Within PBEsol, Bi1 I6 In1 Rb2 [R3] is found to have an electron effective mass of 0.20 m0.
Within r²SCAN, S3 Se2 Sr6 Te1 [Cm] (remark: doubtful) is found to have an electron effective mass of 0.40 m0.
Within r2SCAN+D3(BJ), Bi5 S7 Sb1 Te2 [Cm] is found to have an electron effective mass of 0.19 m0.
Within PBEsol, Li4TeSeO8 [P2221] is found to have an electron effective mass of 0.74 m0.
Within HISS, Al2SiTe [I-42d] (remark: doubtful) is found to have an electron effective mass of 0.33 m0.
Ba1 O3 Zr1 [R3̄] was studied in TM, where its electron effective mass equals 0.53 m0.
Ag2 Se3 Si1 [Cmc2₁] was studied in LDA, where its electron effective mass equals 0.09 m0.
Within r²SCAN, Li2Cd2In2Te5Se [P1] is found to have an electron effective mass of 0.17 m0.
Ge1 Mg4 N8 Si1 Ti2 [Pm] was studied in HSE06, where its electron effective mass equals 1.09 m0.
Within LDA, PbCdSn2Se2S2 [C2/m] (remark: doubtful: the gap is so narrow that the bands may be inverted) is found to have an electron effective mass of 0.17 m0.
Within PBEsol, B2 C2 Sr1 [I4/mcm] (remark: doubtful: the gap is so narrow that the bands may be inverted) is found to have an electron effective mass of 0.79 m0.
Cd1 Mg1 S2 [Cm] was studied in LDA, where its electron effective mass equals 0.19 m0.
Within r2SCAN+D4, Bi3 O4 S8 Sb5 [Imm2] (remark: doubtful: the gap is so narrow that the bands may be inverted) is found to have an electron effective mass of 0.26 m0.
As1 Mn1 O8 Y2 [I4̄m2] was studied in r²SCAN (remark: doubtful), where its electron effective mass equals 2.49 m0.
As3 Cu4 N5 P4 [P1] was studied in PBEsol (remark: doubtful: the gap is so narrow that the bands may be inverted), where its electron effective mass equals 0.32 m0.
Within r2SCAN+SOC, Cd1 Pb1 Se4 Zn2 [I4̄] is found to have an electron effective mass of 0.32 m0.
Within r2SCAN+rVV10, CuMoO4 [Cmcm] (remark: doubtful) is found to have an electron effective mass of 3.92 m0.
Si5C3Sn2 [Cm] was studied in r²SCAN (remark: doubtful: the gap is so narrow that the bands may be inverted), where its electron effective mass equals 0.32 m0.
Cd1 S2 Se2 Zn3 [Cm] was studied in SOGGA, where its electron effective mass equals 0.11 m0.
Within r²SCAN, Na2 Ra1 Se4 Sn1 [I4̄2m] is found to have an electron effective mass of 0.28 m0.
Within PBEsol, Ba4 Ca1 O6 Sr1 [C2/m] is found to have an electron effective mass of 0.50 m0.
Sn5Ge3O8 [Pmm2] was studied in r2SCAN+rVV10, where its electron effective mass equals 0.24 m0.
BiSbTe3 [Pmn21] was studied in r2SCAN+D3(BJ) (remark: doubtful), where its electron effective mass equals 0.23 m0.
Fe1 S1 Se1 [P2₁3] was studied in r2SCAN+rVV10, where its electron effective mass equals 0.37 m0.